First-principles data

At the harmonic transition-state theory on rev-vdW-DF2 level, splitting of chemisorbed CHC into adsorbed CH and adsorbed C on C54-TiSi₂(111) terminated by Si (remark: this method missed its lab check on barriers; the surface itself rearranges) shows a 200 °C forward rate constant, log10(k/s⁻¹) of 4.4, a 300 °C forward rate constant, log10(k/s⁻¹) of 6.0, a 400 °C forward rate constant, log10(k/s⁻¹) of 7.1 and a log10 of the reverse rate coefficient in s⁻¹ per surface site at 300 °C, for unit coverages of the reacting species of 3.3. According to harmonic transition-state theory on RPBE//rev-vdW-DF2, the dissociation of adsorbed cyclo[C(CH₂CH₃)(O)CHCHCHCH] into adsorbed EtCp and adsorbed O on the Mo(110) surface has a 200 °C forward rate constant, log10(k/s⁻¹) of 10.4, a 300 °C forward rate constant, log10(k/s⁻¹) of 10.9, a 400 °C forward rate constant, log10(k/s⁻¹) of 11.3 and a log10 of the reverse rate coefficient in s⁻¹ per surface site at 300 °C, for unit coverages of the reacting species of -4.1.